Calculated properties

crystal, functional, remark, distance to the closest Hf atom at the transition state for the easiest surface hop [Å], height above the topmost atom of the clean surface at the saddle point of the lowest-barrier hop [Å], magnitude of the Hirshfeld atomic spin population N↑ − N↓ of the adatom at the easiest hop's saddle point [μB]
single molybdenum atom on the (0001) face of hafnium, DFT-PBEsol, functionals disagree on its spin, 2.46, 1.68, 0.00